Formula & Space group & System & Theory & Remark & Surface energy [J/m²] \\
\hline
Ag₈In & I4/mmm, tetragonal & (001)-oriented surface, 8.3-Å-thick slab & r2SCAN+SOC & doubtful: it includes the strain energy of another functional's geometry & 0.99 \\
GeHfO₃ & R3m, rhombohedral & (11-20)-oriented surface, 8.6-Å-thick slab & r2SCAN & - & 0.88 \\
In₃MgY₄ & I4/mmm, tetragonal & (100)-oriented surface, 10.5-Å-thick slab & PBEsol & - & 1.06 \\
PtPd3Bi8 & R-3 & (0001) surface, 11.7 Å film & r2SCAN+SOC & doubtful: it includes the strain energy of another functional's geometry & 0.74 \\
Cu₂Ni₇ & P-62m, hexagonal & (10-10)-oriented surface, 11.7-Å-thick slab & EAM (force field) & - & 2.81 \\
F₆MoZn & R-3, rhombohedral & (11-20)-oriented surface, 10.4-Å-thick slab & HSE12s & doubtful: it includes the strain energy of another functional's geometry & 0.60 \\
Co₃Ni & Pm-3m, cubic & (111)-oriented surface, 4.0-Å-thick slab & rev-vdW-DF2 & doubtful: it includes the strain energy of another functional's geometry & 2.39 \\
Hg₃SSe₂ & Cmc2₁, orthorhombic & (100)-oriented surface, 6.4-Å-thick slab & PET-OMat-S+D3(BJ) (machine-learned potential) & - & 0.30 \\
AgSr₂Zn & Amm2, orthorhombic & (010)-oriented surface, 4.5-Å-thick slab & r2SCAN & - & 0.57 \\
IrSiSr & P2₁3, cubic & (001)-oriented surface, 6.4-Å-thick slab & SOGGA & doubtful: it includes the strain energy of another functional's geometry & 1.30 \\
CaS₅Sn₂ & P-1, triclinic & (110)-oriented surface, 7.7-Å-thick slab & r2SCAN+SOC & doubtful: it includes the strain energy of another functional's geometry & 0.25 \\
As₂Ca₆Ni & P-62m, hexagonal & (10-10)-oriented surface, 6.8-Å-thick slab & r2SCAN+rVV10 & doubtful: it includes the strain energy of another functional's geometry & 0.64 \\
Au₂Ga₄Sr₃ & C2/m, monoclinic & (110)-oriented surface, 8.3-Å-thick slab & SCAN+rVV10 & doubtful: it includes the strain energy of another functional's geometry & 1.02 \\
Ba₂CaO₆U & P2₁/c, monoclinic & (010)-oriented surface, 12.2-Å-thick slab & mBEEF & doubtful: it includes the strain energy of another functional's geometry & 1.03 \\
Co₂Mg₃Y₂ & Cmmm, orthorhombic & (100)-oriented surface, 5.6-Å-thick slab & HSE06 & doubtful: it includes the strain energy of another functional's geometry & 1.17 \\
AgGd₂Zn & P4/mmm, tetragonal & (110)-oriented surface, 5.1-Å-thick slab & HSE06 & doubtful: it includes the strain energy of another functional's geometry & 1.00 \\
BaZnO2 & Pna21 & (100) surface, 12.6 Å film & optB88-vdW & doubtful: it includes the strain energy of another functional's geometry & 0.61 \\
SbSc₂Se & R-3m, rhombohedral & (10-10)-oriented surface, 10.2-Å-thick slab & HSE06 & doubtful: it includes the strain energy of another functional's geometry & 1.10 \\
Al₄CuNi & P-3m1, trigonal & (10-10)-oriented surface, 4.9-Å-thick slab & EAM (force field) & - & 1.25 \\
inverse Heusler FeGaMn₂ & F-43m, cubic & (110)-oriented surface, 8.0-Å-thick slab & PBEsol & doubtful: the cells may be in different spin or electronic states, so their differences needn't come from the stated change & 2.35 \\
LiZrRhPb & F-43m & (110) surface, 9.2 Å film & r2SCAN+SOC & - & 1.43 \\
CdPb₄S₃Se₂ & R3m, rhombohedral & (11-20)-oriented surface, 8.3-Å-thick slab & SevenNet-0 (machine-learned potential) & - & 0.17 \\
Cl₃RbSr & Pnma, orthorhombic & (001)-oriented surface, 15.2-Å-thick slab & HSE06 & - & 0.24 \\
Ba₂GeNi & R3m, rhombohedral & (11-20)-oriented surface, 8.5-Å-thick slab & rev-vdW-DF2 & doubtful: it includes the strain energy of another functional's geometry & 0.60 \\
AlC₂SbZr₄ & P-6m2, hexagonal & (11-20)-oriented surface, 5.0-Å-thick slab & PET-MAD-S 1.6 (machine-learned potential) & - & 2.05 \\
Cu₃MgZn₂ & P6₃/mmc, hexagonal & (10-10)-oriented surface, 7.2-Å-thick slab & HSE06 & doubtful: it includes the strain energy of another functional's geometry & 1.38 \\
PdAuSn & I4mm & (110) surface, 7.5 Å film & r2SCAN & - & 0.59 \\
Ga₂TiZr₂ & P4/mbm, tetragonal & (101)-oriented surface, 6.6-Å-thick slab & PET-OMat-S (machine-learned potential) & - & 1.76 \\
YAgSe2 & P212121 & (001) surface, 13.6 Å film & r2SCAN & - & 0.53 \\
NbSiSb & P4/nmm & (100) surface, 7.3 Å film & MACE-MPA-0 (machine-learned potential) & - & 1.43 \\
AsCuGa₂Se₂ & Cmc2₁, orthorhombic & (100)-oriented surface, 11.9-Å-thick slab & PBEsol & - & 0.29 \\
L12 Ni₃Pt & Pm-3m, cubic & (311)-oriented surface, 4.3-Å-thick slab & MEAM (force field) & - & 2.17 \\